| formula | space group | method | bulk elastic modulus [GPa] | lab value |
|---|---|---|---|---|
| SnTi₃N | Pm-3m | r²SCAN | 151 | - |
| Pt₂IrFe | I4/mmm | r²SCAN | 257 | - |
| SrLaCrTcO6 | P21 | r2SCAN+U | 180 | - |
| Mn₃Hf₃C | Fd-3m | r²SCAN | 122 | - |
| Zr3Nb4N8 | P2/m | r²SCAN | 255 | - |
| CrMoN2 | R3m | r²SCAN | 285 | - |
| NiMnYSi₂ | P4/nmm | r²SCAN | 113 | - |
| AlGaIn₂FeO₆N | P6₃mc | r2SCAN+U | 196 | - |
| BaB₃C₂N | Pmma | r²SCAN | 117 | - |
| GaGe₃Sb | Imma | r2SCAN+rVV10 | 62 | - |
| V₅MnN₃ | Cm | r²SCAN | 239 | - |
| Be₁₅Fe₇CrSi | R3m | r²SCAN | 156 | - |
| Zr₇N₈ | Cmcm | r²SCAN | 243 | - |
| Ce2CrN3 | Immm | r²SCAN | 180 | - |
| NiBiO₂F | Cc | r²SCAN | 90 | - |
| W₃Al₂N₆ | P6₃22 | r²SCAN | 300 | - |
| GaMg₂CuS₄ | I-42m | r²SCAN | 70 | - |
| H₆B₈O₁₅ | Aem2 | r2SCAN+rVV10 | 106 | - |
| Al₂Cr₃Ti | P-3m1 | r²SCAN | 106 | - |
| HTT NiLa₂O₄ | - | r²SCAN | 162 | - |
| VPS3 | R-3 | r2SCAN+rVV10 | 36 | - |
| Sr3InRuO6 | R-3c | r²SCAN | 117 | - |
| K₂Fe₂VO₉P | C2/m | r2SCAN+U | 35 | - |
| B1 RbF | - | r²SCAN | 30 | bulk modulus 26.2 GPa |
| MnCsAs | P4/nmm | r2SCAN+rVV10 | 25 | - |
| FeMo₂Ti | F-43m | r²SCAN | 192 | - |
| Fe2Co3Ge | P-3m1 | r²SCAN | 206 | - |
| KAgNO₃F | P2₁2₁2₁ | r²SCAN | 27 | - |
| CoFeSi | P-62m | r²SCAN | 205 | - |
| BiNbTa₆ | Pmm2 | r²SCAN | 189 | - |
| Mn₂NdSi₂ | I4/mmm | r²SCAN | 91 | - |
| Sr₃As₄O₁₂Br₂ | P-3 | r2SCAN+rVV10 | 50 | - |